First-principles data

We ran HISS on C4F6 in R-3m (+3% biaxial strain in the (0001) plane) and found that its computed smallest direct gap is 8.552 eV.